Compound	Space group	Functional	Shear modulus μ [GPa]	Modulus of elasticity [GPa]	experiment
β-dicalcium silicate	-	r2SCAN	56	144	Ca2SiO4 (phase not stated): Young's modulus = 140 GPa
Zr2N	P4_2/mnm, No. 136	PBEsol	83	218	-
LaHSiO3	P-62c, No. 190	r2SCAN	51	131	-
PdWTi2	P4/mmm, No. 123	r2SCAN	64	171	-
TaScN2	P4/mmm, No. 123	r2SCAN	179	445	-
ZrScN2	P6_3/mmc, No. 194	r2SCAN	158	387	-
CsNdZnTe3	Cmcm	r2SCAN+rVV10	13	31	-
Mg5BaSb4	P-3m1, No. 164	r2SCAN+rVV10	20	53	-
TaWNi6	Pmm2	r2SCAN	99	264	-
Sm2Ta2O7Cl2	C2/m	r2SCAN	64	166	-
Sc6GeS4	C2/m, No. 12	r2SCAN	56	138	-
InPd2Ca2	C2/c, No. 15	r2SCAN+rVV10	27	71	-
ZnHg2S3	Cmc2_1, No. 36	r2SCAN+rVV10	19	52	-
GaZn2AgO4	I-42m, No. 121	r2SCAN	28	78	-
ErNaP2S6	P-31c, No. 163	r2SCAN+rVV10	16	40	-
Mn3Fe	Immm	r2SCAN	77	180	-
Cd3Te2S	Imm2, No. 44	r2SCAN+rVV10	14	39	-
Al6Tc	Cmcm, No. 63	LDA	72	179	-
SrNi2Si	Pmmn	r2SCAN	32	85	-
RuO3	P6322	r2SCAN	116	286	-
Y2HgTe	Cmcm	r2SCAN+rVV10	36	91	-
Magnéli phase V8O15	-	r2SCAN+U	102	263	-
MoZr3N6	Cmc2_1, No. 36	r2SCAN	80	211	-
K2TeSe3	P2_1/c, No. 14	r2SCAN+rVV10	6	16	-
IrFeBr6	P-31c, No. 163	r2SCAN+U+rVV10	13	33	-
PdCoZr4	P4/mcc, No. 124	r2SCAN	22	61	-
IrZrNd	Pnma, No. 62	r2SCAN	25	70	-
ZnRhSc	Cmcm, No. 63	r2SCAN	46	122	-
IrMnO4	I4_1md, No. 109	r2SCAN	112	295	-
MoRu4Al3	P4/mmm	r2SCAN	124	319	-
Pt2LaSrP2	P6_3/mmc, No. 194	r2SCAN	47	121	-
lithium monoboride	R-3m, No. 166	r2SCAN+rVV10	37	85	-